First-principles data

| compound | case | theory | remark | thermochemical reaction threshold ΔE(0 K) [eV] |
|---|---|---|---|---|
| electron-impact ion-pair formation from gas-phase PtCl2(CO)2 producing PtCl2(CO)⁻ and CO⁺ | - | ωB97M-V//ωB97X-D3(BJ) | not checked against measurements | 12.76 |
| electron-induced dipolar dissociation of gaseous SnH3(OH) into H⁻ and SnH2(OH)⁺ | - | B2GP-PLYP-D3(BJ)//ωB97X-D3(BJ) | not checked against measurements | 10.00 |
| H⁺ fragment ion production via e⁻ + IrH(PF3)2 → Ir(PF3)2 + H⁺ + 2e⁻ in the gas phase | - | B2GP-PLYP-D3(BJ)//ωB97X-D3(BJ) | not checked against measurements | 16.71 |
| dissociative electron attachment to gas-phase GeClBr3 yielding Cl⁻ and GeBr3 | - | PBE0-D3(BJ)//ωB97X-D3(BJ) | not checked against measurements | 0.05 |
| gas-phase dissociative electron attachment e⁻ + BCl(OEt) → BCl + OEt⁻ | - | PBE0-D3(BJ)//ωB97X-D3(BJ) | not checked against measurements | 2.80 |
| the gas-phase ion-pair formation e⁻ + TaCl4(dmae) → TaCl3(dmae)⁺ + Cl⁻ + e⁻ | dmae: 2-dimethylaminoethoxo | r²SCAN-D4//ωB97X-D3(BJ) | not checked against measurements | 6.40 |
| gas-phase dissociative ionization e⁻ + GeMe3(SiH3) → GeMe2(SiH3)⁺ + CH3 + 2 e⁻ | - | B2GP-PLYP-D3(BJ)//ωB97X-D3(BJ) | not checked against measurements | 9.71 |
| gas-phase dissociative ionization e⁻ + Ti(NEt2) → Ti⁺ + NEt2 + 2 e⁻ | - | r²SCAN-D4//ωB97X-D3(BJ) | not checked against measurements; a ground state's spin is unsure | 9.59 |
| the gas-phase dissociative electron attachment e⁻ + CF2Cl2 → CFCl2 + F⁻ | - | B2GP-PLYP-D3(BJ)//ωB97X-D3(BJ) | not checked against measurements | 1.42 |
| gas-phase dissociative electron attachment e⁻ + MeC≡CMe → CH3CC⁻ + CH3 | parent molecule: 2-butyne | CCSD(T)//ωB97X-D3(BJ) | not checked against measurements | 2.59 |
| gas-phase dissociative electron attachment e⁻ + SnMe2I → SnMe2⁻ + I | - | r²SCAN-D4//ωB97X-D3(BJ) | not checked against measurements | 1.14 |
| gas-phase reaction e + HfF2(NH2) → NH2⁺ + HfF2 + 2e | - | r²SCAN-D4//ωB97X-D3(BJ) | not checked against measurements; the spin-orbit correction may lower a closed shell slightly too much | 15.63 |
| dissociative electron attachment to gas-phase CF3CF2CHF2 yielding CHF2CFCF3⁻ + F | parent molecule: 1,1,1,2,2,3,3-heptafluoropropane | r²SCAN-D4//ωB97X-D3(BJ) | not checked against measurements | 2.65 |
| free-electron attachment to gas-phase Ga(OH) producing the atomic gallium anion and neutral OH | - | CCSD(T)//ωB97X-D3(BJ) | not checked against measurements; an atom's spin-orbit lowering may be too small | 4.46 |
| the gas-phase dissociative electron attachment e⁻ + Hf(NMe2)(OMe) → Hf(NMe2) + OCH3⁻ | - | ωB97M-V//ωB97X-D3(BJ) | not checked against measurements | 3.63 |
| gas-phase dissociative electron attachment e⁻ + tBuCOOH → (CH3)3CCO2⁻ + H | parent molecule: pivalic acid | CCSD(T)//ωB97X-D3(BJ) | not checked against measurements | 1.28 |
| gas-phase ion-pair formation e⁻ + c-C4H6F2 → C4H6F⁺ (SMILES F[C]1CCC1) + F⁻ + e⁻ | parent molecule: 1,1-difluorocyclobutane | ωB97M-V//ωB97X-D3(BJ) | not checked against measurements | 8.92 |
| the gas-phase dissociative ionization e⁻ + AlMe2(vinyl) → AlMe(vinyl) + CH3⁺ + 2 e⁻ | - | ωB97M-V//ωB97X-D3(BJ) | not checked against measurements | 13.40 |
| gas-phase dissociative ionization e⁻ + HfBr(NMe2) → HfBr + NMe2⁺ + 2 e⁻ | - | PBE0-D3(BJ)//ωB97X-D3(BJ) | not checked against measurements; the spin-orbit correction may lower a closed shell slightly too much; a ground state's spin is unsure; the ion is taken intact, though it has a lower isomer | 12.78 |
| gas-phase dissociative ionization e⁻ + iPrNH2 → (CH3)2CNH2⁺ + H + 2 e⁻ | parent molecule: isopropylamine | CCSD(T)//ωB97X-D3(BJ) | - | 9.14 |
| gas-phase dissociative ionization e⁻ + Ni(CO)3(PMe3) → Ni(CO)2(PMe3)⁺ + CO + 2 e⁻ | - | B2GP-PLYP-D3(BJ)//ωB97X-D3(BJ) | not checked against measurements; the double hybrid and the other functionals disagree | 10.16 |
| gas-phase dissociative electron attachment e⁻ + BMe(NMe2) → BMe + NMe2⁻ | - | r²SCAN-D4//ωB97X-D3(BJ) | not checked against measurements | 3.93 |
| electron-induced dipolar dissociation of gaseous RuBr4 into Br⁻ and RuBr3⁺ | - | r²SCAN-D4//ωB97X-D3(BJ) | not checked against measurements; a ground state's spin is unsure | 7.76 |
| the gas-phase ion-pair formation e⁻ + FeCp(OH) → FeCp⁺ + OH⁻ + e⁻ | - | r²SCAN-D4//ωB97X-D3(BJ) | not checked against measurements | 9.51 |
| gas-phase EI fragmentation ReS3 + e⁻ → [ReS2]⁺ + S + 2e⁻ | - | B2GP-PLYP-D3(BJ)//ωB97X-D3(BJ) | not checked against measurements; spin-contaminated; a ground state's spin is unsure | 13.47 |
| gas-phase DEA channel BH(OH) + e⁻ → BH + OH⁻ | - | B2GP-PLYP-D3(BJ)//ωB97X-D3(BJ) | not checked against measurements | 3.93 |
| gas-phase dissociative ionization e⁻ + SeMe(SMe) → SeMe⁺ + SMe + 2 e⁻ | - | r²SCAN-D4//ωB97X-D3(BJ) | not checked against measurements | 11.15 |
| the gas-phase dissociative ionization e⁻ + Sc(OH)3 → Sc(OH)2 + OH⁺ + 2 e⁻ | - | B2GP-PLYP-D3(BJ)//ωB97X-D3(BJ) | not checked against measurements | 18.38 |
| gas-phase dissociative ionization e⁻ + InMe2(OiPr) → InMe(OiPr) + CH3⁺ + 2 e⁻ | - | r²SCAN-D4//ωB97X-D3(BJ) | not checked against measurements | 12.47 |
| gas-phase ion-pair formation e⁻ + SeCl(OiPr) → Se(OiPr)⁺ + Cl⁻ + e⁻ | - | CCSD(T)//ωB97X-D3(BJ) | not checked against measurements | 7.51 |
| gas-phase dissociative electron attachment e⁻ + NbCl4(SMe) → NbCl3(SMe) + Cl⁻ | - | ωB97M-V//ωB97X-D3(BJ) | not checked against measurements | -0.79 |
| the gas-phase dissociative electron attachment e⁻ + In(allyl)Me → InMe⁻ + allyl | - | ωB97M-V//ωB97X-D3(BJ) | not checked against measurements | 0.42 |